Computed values

Within HSE06-D3(BJ)//r2SCAN+rVV10 with a ωB97M-V cluster correction, the etch step (*Ge)GeI3 → *GeI + GeI2(g) (GeI2 leaving; once the site has reacted with 2 HI) on H/Ge(100)-(2×1) with H-Ge-Ge-H dimers (lateral cell size: 1.28 nm²) (remark: r2SCAN+rVV10 missed its lab check on barriers) is found to have a kinetic barrier of 0.60 eV and an effective activation energy Ea,eff (largest rise from any state to any subsequent state, desorption included) of 1.08 eV.